LaPdBi (space group P6_3mc) was studied in r²SCAN, where its magnetic moment per atom equals 0.0 μ_B/atom. PdCdSb (space group F-43m) was studied in r2SCAN+rVV10, where its magnetic moment per atom equals 0.0 μ_B/atom. FeOs3 (space group P63/mmc) was studied in r²SCAN, where its magnetic moment per atom equals 0.0 μ_B/atom. LaScS3 (space group Pnma) was studied in r²SCAN, where its magnetic moment per atom equals 0.0 μ_B/atom. Pb2OSe (space group P2_1/m) was studied in r2SCAN+rVV10, where its magnetic moment per atom equals 0.0 μ_B/atom. Within r2SCAN+rVV10, PdSeS (space group P3m1) is found to have a magnetic moment per atom of 0.0 μ_B/atom. CaCuAs (space group P6_3/mmc) was studied in HSE, where its magnetic moment per atom equals 0.0 μ_B/atom. LiMoBeB3 (space group P3m1) was studied in r²SCAN, where its magnetic moment per atom equals 0.0 μ_B/atom.